Task: estimate the PBEsol ΔSCF on r2SCAN+rVV10 geometries result for a surface Zr atom (bonded to 6 O, and to S of the adsorbate; 1.6 Å below the adsorbate-free surface's top heavy atom) beside intact adsorbed MeSH on hydroxylated monoclinic ZrO2(-111), with 4.5 bridging OH per nm² (coverage 0.75 per nm²) (remark: its lab check passed, but had no case like this; at best metastable, as a reacted form is lower; less sure for a transition metal in a compound).
Answer: core-level Zr 3d5/2 binding-energy shift (relative to the substrate's own line) -0.26 eV